Calculated properties

NH$_{3}$(ads) on Rh(211) precovered with cyclopentadienyl (Cp) groups at 1.7 per nm², 1.78 nm² cell; optB88-vdW//rev-vdW-DF2 (remark: the same calculation in rev-vdW-DF2 missed its lab check on clean surfaces; the search may have missed a lower arrangement of the layer); binding energy to the surface (negative if bound): -1.01 eV
CO-precovered Mo(110) (9.1 CO per nm²) with adsorbed Mo(CH$_{2}$CHCH$_{2}$)$_{4}$, 1.75 nm² cell; r2SCAN+rVV10//rev-vdW-DF2 (remark: the same calculation in rev-vdW-DF2 missed its lab check on clean surfaces; includes a transfer of charge that depends on the cell, and is probably overstated); binding energy to the surface (negative if bound): -1.03 eV
CF$_{4}$ on unpassivated In$_{0.5}$Ga$_{0.5}$As(110), coverage 0.69 per nm², intact; HSE06-D3//r2SCAN+rVV10 (remark: the same calculation in r2SCAN+rVV10 missed its lab check; the alloy is an ordered stand-in); ΔE$_{ads}$ (negative means binding): -0.18 eV
chd adsorbed on Mo/Si-terminated tetragonal MoSi2(110), chd: 1,3-cyclohexadiene; optB88-vdW//rev-vdW-DF2 (remark: the same calculation in rev-vdW-DF2 missed its lab check); binding energy to the surface (negative if bound): -1.83 eV; formation energy referenced to gas-phase CH$_{4}$ and H$_{2}$: 4.67 eV
Hf(NMe2)4 adsorbed on fluorinated bixbyite In2O3(111), with 10.1 F per nm², coverage 0.56 per nm², intact; rev-vdW-DF2//r2SCAN+rVV10 (remark: not checked against measurements; the gap nearly closes, so it's sensitive to the cell and method; one of several forms of this termination; a bond of the surface opens); ΔE$_{ads}$ (negative means binding): -2.77 eV
MoCl$_{5}$ adsorption on clean P6_3mc ZnO(10$\bar{1}$0), coverage 0.75 per nm², intact; rev-vdW-DF2//r2SCAN+rVV10 (remark: not checked against measurements; a bond of the surface opens); ΔE$_{ads}$ (negative means binding): -3.19 eV
NiCp(NO) adsorbed on Ni/Si-terminated NiSi(111) precovered with 2.6 Si per nm², 1.16 nm² cell; RPBE//rev-vdW-DF2 (remark: the same calculation in rev-vdW-DF2 missed its lab check on clean surfaces; an adsorbed state may be short-lived); binding energy to the surface (negative if bound): -0.28 eV; change in adsorption energy relative to the clean surface (positive = weaker binding): 1.05 eV
H2O adsorbed on Ir(111) precovered with 1.9 (EtCp) per nm², 1.61 nm² cell; rev-vdW-DF2 (remark: this method missed its lab check on clean surfaces); binding energy to the surface (negative if bound): -0.49 eV
RhCl(CO)2 adsorbed on Al/Rh-terminated RhAl(110) precovered with 5.9 Cl per nm², 1.01 nm² cell; r2SCAN+rVV10//rev-vdW-DF2 (remark: the same calculation in rev-vdW-DF2 missed its lab check on clean surfaces; an adsorbed state may be short-lived); binding energy to the surface (negative if bound): -2.27 eV
WO$_{2}$ adsorbed on the Si-terminated (112) surface of tetragonal WSi$_{2}$ precovered with Si at 16.9 nm⁻², 1.24 nm² cell; RPBE//rev-vdW-DF2 (remark: the same calculation in rev-vdW-DF2 missed its lab check on clean surfaces; the surface itself rearranges; an adsorbed state may be short-lived; the layer has a lower arrangement that the search missed); binding energy to the surface (negative if bound): -3.66 eV
InMe3 adsorbed on Si(111), with one OH on each top Si atom, coverage 0.87 per nm², intact; RPBE-D3//r2SCAN+rVV10 (remark: not checked against measurements; an idealized termination; at best metastable, as a reacted form is lower in r2SCAN+rVV10); ΔE$_{ads}$ (negative means binding): -0.61 eV
NO adsorbed on Si-terminated CoSi2(111) precovered with 5.4 N per nm², 1.12 nm² cell; optB88-vdW//rev-vdW-DF2 (remark: the same calculation in rev-vdW-DF2 missed its lab check on clean surfaces; the surface itself rearranges; the layer rearranges into a higher form than its reference, and a lower one may exist; the layer has a lower arrangement that the search missed; may include a further rebuilding of the surface; the layer is metastable); binding energy to the surface (negative if bound): -2.51 eV
Si$_{2}$Cl$_{6}$ adsorbate on delta-Ni$_{2}$Si(100) indexed with b < a < c, Ni termination, precovered with CO at 3.8 nm⁻², 1.05 nm² cell; optB88-vdW//rev-vdW-DF2 (remark: the same calculation in rev-vdW-DF2 missed its lab check on clean surfaces); binding energy to the surface (negative if bound): -0.90 eV
RuF5 adsorbed on H-precovered (14.9 nm⁻²) Al-terminated RuAl(100), lateral cell area: 1.07 nm²; optB88-vdW//rev-vdW-DF2 (remark: the same calculation in rev-vdW-DF2 missed its lab check on clean surfaces; the layer rearranges into a higher form than its reference, and a lower one may exist); binding energy to the surface (negative if bound): -9.30 eV
SiH2(NHtBu)2 adsorbed on hydroxylated rutile SnO2(110), with 4.7 terminal OH and 4.7 bridging OH per nm², coverage 0.58 per nm², intact; HSE06-D3//r2SCAN+rVV10 (remark: not checked against measurements; depends on the slab's thickness; at best metastable, as a reacted form is lower in r2SCAN+rVV10); ΔE$_{ads}$ (negative means binding): -0.97 eV
CoCp(CO)2 adsorbed on bare TiN(111), ending in Ti, coverage 1.08 per nm², intact; r2SCAN+rVV10 (remark: this method missed its lab check; partly dissociated, with a bond stretched by over 18%; may include a change of the slab's magnetic state; the slab's magnetism is unchecked; the slab's magnetism is probably much exaggerated); ΔE$_{ads}$ (negative means binding): -7.81 eV
CH$_{3}$CHO on the Al/Cu-terminated η2-CuAl(001) surface, with a the longest and b the shortest cell axis; rev-vdW-DF2 (remark: this method missed its lab check); binding energy to the surface (negative if bound): -1.95 eV; reaction energy to form it from the gases CH$_{4}$, H$_{2}$O and H$_{2}$: 0.60 eV
EtOH adsorbed on α-quartz SiO2(0001) with 9.7 F per nm², coverage 0.70 per nm², intact; RPBE-D3//r2SCAN+rVV10 (remark: not checked against measurements); ΔE$_{ads}$ (negative means binding): -0.26 eV
O$_{3}$ on chlorinated α-Al$_{2}$O$_{3}$(0001) (terminal Cl: 5.1 nm⁻², bridging OH: 5.1 nm⁻²), coverage 0.73 per nm², intact; rev-vdW-DF2//r2SCAN+rVV10 (remark: not checked against measurements); ΔE$_{ads}$ (negative means binding): -0.33 eV
CO on fluorine-treated MgO(111), bridging F density 13.1 nm⁻², coverage 1.09 per nm², intact; ωB97M-V//r2SCAN+rVV10 (remark: not checked against measurements); ΔE$_{ads}$ (negative means binding): -0.10 eV
enol form of acetylacetone adsorbed on the clean InAs(110) surface, coverage 0.64 per nm², intact; RPBE-D3//r2SCAN+rVV10 (remark: the same calculation in r2SCAN+rVV10 missed its lab check); ΔE$_{ads}$ (negative means binding): -0.71 eV
H$_{2}$ adsorbed on the (10$\bar{1}$5) surface of ruthenium precovered with 1.2 p-cymene per nm², 1.69 nm² cell, cymene: p-cymene; RPBE//rev-vdW-DF2 (remark: the same calculation in rev-vdW-DF2 missed its lab check on clean surfaces; an adsorbed state may be short-lived; it may split as it lands); binding energy to the surface (negative if bound): -0.44 eV
SiI3CH3 adsorbed on Si-terminated Mo5Si3(110); RPBE//rev-vdW-DF2 (remark: the same calculation in rev-vdW-DF2 missed its lab check); binding energy to the surface (negative if bound): 0.30 eV; formation energy with CH$_{4}$(g), SiH$_{4}$(g), HI(g) and H$_{2}$(g) as reference species: -1.29 eV
SiH$_{4}$ adsorbed on Co/Si-terminated CoSi(100) precovered with 1.9 ethylcyclopentadienyl groups per square nanometre, 1.56 nm² cell; rev-vdW-DF2 (remark: this method missed its lab check on clean surfaces; it may split as it lands); binding energy to the surface (negative if bound): -1.21 eV